Calculated properties

* C2H4N2O2 (space group P21/c), at 3 GPa: DD-RSH-CAM calculated electronic band gap 6.77 eV